Task: estimate the rev-vdW-DF2 result for the TS for inward diffusion of F at Si-terminated PtSi(011) (axes b < a < c, the most weakly bound atom of an adsorbed layer of 5.1 F atoms/nm² (4 per cell), with the others left on the surface, between its most stable site up to 2.37 Å deep and that 2.37 to 4.73 Å deep).
Answer: vibrational frequency of F in the fixed host (lower of two modes across the path) 241 cm⁻¹ and vibrational frequency of F in the fixed host (higher of two modes across the path) 548 cm⁻¹

Q: What does r²SCAN give for an O atom (bonded to 2 Ga and 1 Zn; 3.52 Å from the defect) at an O vacancy (charge +2; the missing O was bonded to 4 Zn; nearest metals Zn at 2.3 Å, Zn at 2.5 Å, Zn at 2.7 Å, Zn at 2.7 Å and Ga at 3.3 Å) in a-GaZnO (Ga:Zn = 1:1) (remark: not checked against measurements; a learned potential made the glass; without the cell's charged background, about 0.2 eV higher per unit of positive charge; with the core hole its sign may differ)?
A: The initial-state O 1s binding-energy shift (relative to its element's mean in the defect-free film) is 0.03 eV and the initial-state O 1s binding-energy shift (relative to the same atom without the defect) is -0.10 eV.

Q: What does r²SCAN give for a Ga vacancy near the interface of Si3N4 on polar Al0.25Ga0.75N (5.8 Å into the Al0.25Ga0.75N from interface 1, the metal face, (0001), of Al0.25Ga0.75N against Si3N4, at a site bonded to 4 N) (remark: one site in one model; the same calculation in HSE06 missed its lab check)?
A: The effective correlation energy U (charge -1) is 0.35 eV and the effective correlation energy U (charge -2) is 0.48 eV.

Task: estimate the r²SCAN+rVV10 result for a surface O atom (bonded to H and 2 La, and to C of the adsorbate; donating an H bond to O; 0.1 Å above the adsorbate-free surface's top heavy atom) beside intact adsorbed HCOOH on hydroxylated hexagonal La2O3(0001), with 10.0 OH per nm² (coverage 0.83 per nm²) (remark: one of several forms of this termination; the surface is metastable, as it has a lower form; at best metastable, as a reacted form is lower; a bond of the surface opens).
Answer: bond length O-H 0.98 Å, shortest bond length O-La 2.84 Å, longest bond length O-La 2.88 Å, bond length O-C (to the adsorbate) 1.51 Å and hydrogen-bond length from H to its acceptor (donated to O) 2.02 Å

Task: estimate the r²SCAN result for interstitially incorporated Sb in H-containing amorphous SiBCN (8% H) (charge +1, mean over cells' lowest sites) (remark: this method missed its lab check; the glass is a bond-switching model; the guest binds to a flaw of the glass in some cells; charge or spin leaves the guest in some cells).
Answer: distance from Sb to its nearest atom 1.96 Å

Task: estimate the r²SCAN+rVV10 result for barium-doped HfO2 in the polar Pca2_1 phase, Ba on 6.25% of cation sites with compensating V_O on 3.12% of O sites ((111) film at 0% biaxial strain, one quasi-random Hf30Ba2O62 cell, lowest unconstrained path found for polarization reversal in 32 formula units).
Answer: volume per cation site (at the transition state) 33.64 Å³ and calculated band gap (at the transition state) 4.47 eV

Task: estimate the rev-vdW-DF2 with HSE06 band edges result for Sb on Al's site in GaAl3P4 in P-43m (an ordered alloy, with the pure elements as reservoirs) (remark: not checked against measurements).
Answer: formation energy with Fermi level in mid gap 3.03 eV and most stable charge with Fermi level in mid gap 1 e

Task: estimate the r²SCAN result for an O atom (bonded to 4 Zn; 2.58 Å from the defect) at an O vacancy holding one H (charge -1; as H on metal; the missing O was bonded to 1 Ga and 3 Zn; nearest metals Zn at 1.5 Å, Ga at 1.7 Å, Zn at 2.0 Å, Zn at 2.3 Å and Ga at 3.4 Å) in amorphous In-Ga-Zn oxide (In:Ga:Zn = 1:3:6) (remark: not checked against measurements; a learned potential made the glass; metals trap two of the electrons, and in HSE06 such forms are almost never as stable as charge +1; without the cell's charged background, about 0.2 eV higher per unit of positive charge; with the core hole its sign may differ).
Answer: initial-state O 1s binding-energy shift (relative to its element's mean in the defect-free film) 0.26 eV and initial-state O 1s binding-energy shift (relative to the same atom without the defect) -0.20 eV

Q: What does r²SCAN molecular dynamics give for the recoil ejection of HfCl from the surface of hydroxylated monoclinic HfO2(001), with 7.6 bridging OH per nm², then modified (OH replaced by Cl: 0.9 per nm²) (kick along the outward normal to the group HfCl as a whole with ligands that it shared with its neighbours, which has 5 Hf-O and 1 Cl-Hf bonds to the surface and whose Hf lies 1.80 Å below the highest atom, 1.06 nm² cell at 0 K) (remark: not checked against measurements)?
A: The outward kinetic energy left to the HfClO(OH) once it has escaped (estimated after a recoil of 19.41 eV) is 3.81 eV, the outward kinetic energy left to the HfClO(OH) once it has escaped (estimated after a recoil of 22.05 eV) is 6.83 eV and the outward kinetic energy left to the HfClO(OH) once it has escaped (estimated after a recoil of 28.47 eV) is 13.19 eV.

Task: estimate the PBE0-D3(BJ) on r²SCAN+rVV10 geometries result for one N2 molecule in amorphous-phase ZrSiO4 (at one cell's bottleneck, in a ring of 5 Zr, 4 Si and 9 O atoms, centred 1.87 Å from the nearest atom of the undisturbed glass, closest contact N to O 2.45 Å) (remark: not checked against measurements; a learned potential made the glass; bonds of the glass change).
Answer: barrier to permeation (highest point of the easiest path through the glass, relative to the free gas) 1.39 eV and barrier to diffusion (highest point of the easiest path through the glass, relative to the lowest site) 1.16 eV

Q: What does RPBE on rescaled r²SCAN geometries give for a freestanding (0001) thin film (t = 3.92 nm) of Ta2N (tantalum nitride) in No. 164 (24 atomic layers, both faces Ta-terminated and cut 1.26 Å above the next N layer, 300 K, current along [11-20]) (remark: not checked against measurements)?
A: The ballistic conductance per width is 26.1 G₀/nm, the ballistic conductance per cross-sectional area is 0.512 ×10¹⁵ S/m², the ratio to the bulk's ballistic conductance per area is 0.753 and the ratio to the bulk's conductivity (at the same constant relaxation time) is 0.599.

Task: estimate the ωB97M-V/C-PCM//B3LYP-D4 result for the aqueous reaction Si(NH2)(OH)2-NHSiH3 + H3PO4 + H3O⁺ (Si–N cleavage, silicon nitride cluster model) (3 further explicit waters, etchant at 1 mol/L, its parts already together, associative path) (remark: this method missed its lab check).
Answer: Gibbs energy of the reactant complex relative to the separated reactants (25 °C) -33.8 kJ/mol, Gibbs energy of the first transition state relative to the separated reactants (Si-O forms, 25 °C) -19.1 kJ/mol, Gibbs energy of the first intermediate relative to the separated reactants (adduct, 25 °C) -36.1 kJ/mol, Gibbs energy of the second transition state relative to the separated reactants (H transfer, 25 °C) -16.5 kJ/mol, Gibbs energy of the second intermediate relative to the separated reactants (adduct, 25 °C) -54.1 kJ/mol and Gibbs energy of the third transition state relative to the separated reactants (Si-N breaks, 25 °C) -36.8 kJ/mol